{"formula": "HfTiNi", "sg": "Pnma", "xc": "SevenNet-l3i5 (machine-learned potential)", "remark": "without LO-TO splitting", "highest-frequency Γ mode without LO–TO splitting [cm⁻¹]": 238}
{"formula": "NbNi4Pd2Zn", "sg": "P-4m2", "xc": "MACE-MPA-0 (machine-learned potential)", "remark": "without LO-TO splitting", "highest-frequency Γ mode without LO–TO splitting [cm⁻¹]": 226}
{"formula": "MnAu3Ga", "sg": "P21/m", "xc": "SevenNet-0 (machine-learned potential)", "remark": "without LO-TO splitting", "highest-frequency Γ mode without LO–TO splitting [cm⁻¹]": 157}
{"formula": "NiCu6Ge", "sg": "P-6m2", "xc": "SevenNet-l3i5 (machine-learned potential)", "remark": "without LO-TO splitting", "highest-frequency Γ mode without LO–TO splitting [cm⁻¹]": 258}
{"formula": "Ni6CoSi7", "sg": "P4/mmm", "xc": "PBEsol", "remark": "without LO-TO splitting", "highest-frequency Γ mode without LO–TO splitting [cm⁻¹]": 385}
{"formula": "Ti4Al3", "sg": "P6/mmm", "xc": "EAM (force field)", "remark": "doubtful: it relaxed to a cell whose proportions differ from the given one's by over 8%; without LO-TO splitting", "highest-frequency Γ mode without LO–TO splitting [cm⁻¹]": 410}
{"formula": "HgCd3S3Te", "sg": "R3m", "xc": "Stillinger-Weber (force field)", "remark": "without LO-TO splitting", "highest-frequency Γ mode without LO–TO splitting [cm⁻¹]": 371}
{"formula": "YBO2Se", "sg": "Cmc21", "xc": "PBEsol", "remark": "without LO-TO splitting", "highest-frequency Γ mode without LO–TO splitting [cm⁻¹]": 1470}
{"formula": "Fe2NiSn", "sg": "P4/mmm", "case": "in the Ir2NiSn lattice", "xc": "r2SCAN", "remark": "without LO-TO splitting", "highest-frequency Γ mode without LO–TO splitting [cm⁻¹]": 248}
{"formula": "Y2Zn2Tl", "sg": "P4/mbm", "xc": "PET-OMAD-S (machine-learned potential)", "remark": "without LO-TO splitting", "highest-frequency Γ mode without LO–TO splitting [cm⁻¹]": 210}
{"formula": "Si2H2Cl4", "sg": "P21/c", "case": "pressurized to 3 GPa", "xc": "rVV10", "remark": "without LO-TO splitting", "highest-frequency Γ mode without LO–TO splitting [cm⁻¹]": 2270}
{"formula": "TiFe4Ir", "sg": "F-43m", "xc": "r2SCAN", "remark": "doubtful; without LO-TO splitting", "highest-frequency Γ mode without LO–TO splitting [cm⁻¹]": 442}